| crystal | symmetry | case | theory | remark | surface energy [J/m²] |
|---|---|---|---|---|---|
| hexagonal zirconium nickel germanide (ZrNiGe) | P6_3mc, #186 | (10-10) surface plane, t_film = 14.1 Å | HSEsol | doubtful: it includes the strain energy of another functional's geometry | 2.58 |
| Na3LaCl6 | R-3 | (10-10) surface, 8.1 Å film | DFT-r2SCAN | doubtful: the cell, or its vacuum, may be too small for this result | 0.21 |
| AgAl | C2/m | (100) surface, 4.1 Å film | r2SCAN+D3(BJ)+SOC | doubtful: it includes the strain energy of another functional's geometry | 1.38 |
| NaIn2I3 | Immm | (001) surface, 21.5 Å film | DFT-HSE06 | - | 0.09 |
| trigonal SrBeAsH (11-20) | P3m1, #156 | t_film = 4.0 Å | DFT-PBEsol | - | 0.87 |
| orthorhombic RbH2OF (0 1 0) | Pnma, #62 | t_film = 4.1 Å | PET-OMat-S (machine-learned potential) | doubtful: the cells may differ in a second way, such as a distortion that only some of them made, so their differences needn't come from the stated change | 0.20 |
| Ir2Zn2B | P4/mbm | (100) surface, 8.5 Å film | PET-OMat-S (machine-learned potential) | - | 2.19 |
| La2Pd2SiAs | P-6m2 | (11-20) surface, 4.3 Å film | DFT-r2SCAN | - | 1.24 |